LiCeI3 in P21/m / r2SCAN+U / shortest Li–I bond length 2.77 Å / shortest Ce–I bond length 3.21 Å
La2AgAu in P21/m / r²SCAN / DOS at EF with SOC 0.67 per eV per atom
trimagnesium diantimonide in Ia-3 / r2SCAN+rVV10 shifted to the HSE06 gap / direct-transition absorption coefficient α(589 nm) 0.0098 per μm / limiting efficiency of a 0.5-micrometre-thick solar cell based on the direct absorption spectrum 9.4 %
Pd2PtCu5 in I4/mmm / r²SCAN / palladium 4d density of states at the Fermi energy per eV per palladium atom 0.18 / platinum 5d density of states at the Fermi energy per eV per platinum atom 0.24 / copper 3d density of states at the Fermi energy per eV per copper atom 0.12
Cs2PuTa3O12 in R-3m / r2SCAN+U / magnitude of e²qQ/h at the Ta site 2605 MHz / max. NQR freq. (Ta) 557 MHz
Y6AsP2Te3 in C2/m / r2SCAN+rVV10 / calculated band gap with SOC 0.00 eV
Ta4V2Au3C3 in C2/c / r²SCAN / DOS at EF with SOC 0.60 per eV per atom
Sc2RuIn2 in I4/mmm / r²SCAN / Sc 3d electron count per atom (filled states) 1.8 / Sc 3d-band center vs. EF (occupied states) -2.13 eV / Ru 4d electron count per atom (filled states) 7.5 / Ru 4d-band center vs. EF (occupied states) -2.32 eV / In 5s electron count per atom (filled states) 1.2 / In 5s-band center vs. EF (occupied states) -5.55 eV
TaNiRhIr in Pmmm / r²SCAN / shortest Ni–Rh bond length 2.68 Å / shortest Ta–Ir bond length 2.68 Å
Ba3LaTi2O9 in P-3m1 / r²SCAN / net spin moment 0.07 μB/atom
Ti5Mo in P-1 / r²SCAN / C_abs/V of a small sphere in water (400–700 nm) 12 μm²/μm³ / C_abs/V of a small sphere in water (700–1350 nm) 4.1 μm²/μm³
BaPt2Cd4 in P42/mnm / r²SCAN / shortest Pt–Cd bond length 2.80 Å / shortest Ba–Pt bond length 3.33 Å